First-principles data

surface-hydroxylated bixbyite-structured In<sub>2</sub>O<sub>3</sub>(111) bearing 3.4 bridge-bonded OH per nm², surface In atom (bonded to 5 O; 1.3 Å below the surface's top heavy atom; one of 3 alike)
functional: r2SCAN+rVV10
shortest In–O bond: 2.11 Å
largest bonded In–O distance: 2.33 Å

bare a-InGaZnO<sub>4</sub>, surface In atom (bonded to 4 O, and to Cl of the adsorbate; 1.0 Å below the adsorbate-free surface's top heavy atom) beside intact adsorbed InCl3, at a coverage of 0.86/nm²
functional: r2SCAN+rVV10
remark: one small patch, and a learned potential made the glass
shortest In–O bond: 1.96 Å
largest bonded In–O distance: 2.40 Å
distance from surface In to the bonded Cl atom of the adsorbate: 2.63 Å